Simulation summary

formula; symmetry; case; functional; calculated E_g [eV]
NbO4W; I41md, tetragonal; -; r²SCAN; 0.00
(010) Ir3MgY3Zn2 surface; Amm2, orthorhombic; 12.2 Å film; HSE12s; 0.00
La4PPdSSe; P2/m, monoclinic; -; HSE; 0.00
Cs3NaS2; P-4m2, tetragonal; -; HSE; 2.55
HNSr2; Fd-3m, cubic; -; vdW-DF3-opt2; 1.62
AlGa3N2PSb; Imm2, orthorhombic; -; HSE; 0.00
CsMgBr3; P63/mmc; -; WC; 4.01
Nb4AlB; P4/mcc; -; HSE12; 0.00
Pt2NiCu9; P-3m1; -; HSE; 0.00
(10-11) Al4C6HfZr2 surface; R-3m, rhombohedral; 8.6 Å film; HSEsol; 0.00
(111) Ni3Rh surface; Pm-3m, cubic; 4.1 Å film; PBEsol+DMFT; 0.00
Ga2In2Se3Te; Pm, monoclinic; atomically thin sheet, 2 layers; HSE06+D3; 1.63